Calculated properties

At the hybrid DFT (HSE06) level, the Ptᵢ defect in gallium(III) nitride (charge +3, spin 1/2, about C1 symmetry, nucleus: Ga with 4 N at 1.82 to 2.09 Å and 1 Pt at 2.40 Å, 2.4 Å from the atom with the most spin) (remark: this charge is never the stable one; the isotropic part lacks core polarization) shows an isotropic hf interaction constant a of ⁶⁹Ga of -29.5 MHz and a ⁶⁹Ga anisotropic hyperfine parameter b (A∥ = a + 2b) of 1.37 MHz.
At the DFT-PBEsol level, the band of the Hf-N stretch of N bonded to two C and Hf (mixed with the rock of CH3 bonded to N; symmetric N-C stretch of CH3 bonded to N; 2 modes per cell) at the reacting site after the step Si-H* + HfCp(NMe2)3 → Si-Hf(C5H5)(NMe2)2* + HNMe2 on Si(100)-(2×1) with the dangling bond of each dimer atom saturated by H (simulation cell of 1.2 nm²) (remark: the product may have lower forms) shows an intensity-weighted centroid of the harmonic frequencies of 520 1/cm.
At the binary-encounter-Bethe (BEB) theory on G0W0 levels//ωB97X-D3(BJ) level, gaseous YF (name: yttrium monofluoride) (remark: not checked against measurements) shows a maximum total EI cross section of 7.12 Å² and an E(σ_max) for electron-impact ionization of 53 eV.
At the r²SCAN with half a core hole level, an O atom (neighbours Zn at 1.97 Å (which has 4 O), In at 2.03 Å (5 O), In at 2.13 Å (6 O)) in amorphous InGaZnO_x (In/Ga/Zn molar ratio 2/1/3) (no defects, quench #6, broadening = 1 eV, energy calibrated to expt. ZnO peak) (remark: such values missed their lab check; a learned potential made the glass) shows a rising-edge energy at 0.25 Mb in the O K-edge absorption spectrum of 531.05 eV, an O K-edge XAS centroid (528–548 eV) of 538.45 eV, an energy of the 1st of 2 peaks in the oxygen K-edge X-ray absorption spectrum of 534.0 eV and an O K-edge NEXAFS peak energy (2nd peak out of 2) of 539.5 eV.
According to r²SCAN+rVV10, Hf/C co-substituted wurtzite Al₀.₆₇Sc₀.₃₃N (8.33% of cation sites Hf, 8.33% of anion sites C) (zero stress, single Al₂₈Sc₁₆Hf₄C₄N₄₄ SQS, lowest-energy unconstrained switching path found, 48 f.u. reversed) has a transition-state cell volume normalised by the number of cation sites of 23.56 Å^3, a c/a ratio at the saddle point of 1.394 and a computed band-gap energy (at the transition state) of 1.7 eV.
At the optB88-vdW//rev-vdW-DF2 level, the reaction Al(CH3)2Cl* → Al(CH3)2* + Cl* on Al/Ir-terminated IrAl(110) precovered with 3.9 Al per nm² (1.02 nm² cell) (remark: the same calculation in rev-vdW-DF2 missed its lab check on clean surfaces' barriers; it may split as it lands) shows an activation barrier relative to the adsorbed reactant of 0.38 eV.
At the r²SCAN+rVV10 level, the Ruᵢ defect in stibnite antimony sulfide (space group Pnma) (remark: this charge state isn't settled) shows a net atomic charge of Ru from Bader analysis, defect charge state +4 of 0.71 e.
According to binary-encounter-Bethe (BEB) theory on G0W0 levels//ωB97X-D3(BJ), gaseous TiF2Cl (name: chlorodifluorotitanium) (remark: not checked against measurements) has a σ_ion (total, electron impact, 70 eV) of 8.72 Å², a σ_ion (total, electron impact, 100 eV) of 8.88 Å², a σ_ion (total, electron impact, 200 eV) of 7.60 Å², a σ_ion (total, electron impact, 500 eV) of 4.77 Å² and a σ_ion (total, electron impact, 1000 eV) of 2.98 Å².